Crystal	Symmetry	Case	Method	Mean distance to the closest neighbouring atom [Å]	Film thickness (nucleus to nucleus) [Å]	Minimum interatomic distance [Å]
ilmenite SnZnO3(0001)	-	4.8 Å thick film	PBE	1.953	2.858	1.919
CaF2	Pnma	(001) surface, 3.5 Å film	PBEsol	2.219	1.964	2.219
ZnSnN2	P-6m2	(11-20) surface, 5.4 Å film	PBEsol	2.050	3.719	2.002
HfTiO4	C2/m	(100) surface, 12.2 Å film	PBE	1.913	12.12	1.816
Ni2Pt(010)	P21/m, monoclinic	6.7 Å thick film	PBE	2.467	5.266	2.424
MnP-type NiSi(001)	-	11.1 Å thick film	PBEsol	2.260	9.674	2.228
WTi(010)	Cmmm, orthorhombic	13.7 Å thick film	PBE	2.713	11.52	2.650
NbTaTiC3(110)	I4mm, tetragonal	6.6 Å thick film	PBEsol	2.122	4.544	2.067